DFT results

Compound & Case & Method & Result \\
\hline
otherwise H-passivated Si(001)-2×1 surface & reaction Si2Cl6(g) → SiCl3* + SiCl3* (dissociative adsorption) at the two atoms of one dimer (bare Si and bare Si), 2.36 nm² cell & r2SCAN+rVV10 & zero-point correction to the adsorption energy before reaction 0.01 eV; zero-point correction to the reaction energy (from the separated reactants to the product) 0.04 eV \\
low-cristobalite SiO$_{2}$(101) with 4.9 single silanol groups per square nanometre & reaction O-H* + Ta(NMe2)5 → O-Ta(NMe2)4* + HNMe2 (first ligand exchange), 1.63 nm² cell & r2SCAN+rVV10 & zero-point correction to the adsorption energy before reaction 0.01 eV; zero-point correction to the reaction energy (from the separated reactants to the separated products) -0.01 eV \\